Simulation summary

r2SCAN meta-GGA predicts that GaAlAs2 (P-4m2) with Zn on 3.12% of the Al sites (3.4×10²⁰ cm⁻³) (ordered alloy, periodic array of neutral dopants, at the undoped r2SCAN lattice, site symmetry -42m) (remark: not checked against measurements) has a mean nearest-neighbour distance of zinc of 2.439 Å, an off-centre displacement of zinc of 0.00 Å and a mean undoped-host bond length at the substitution site of 2.454 Å.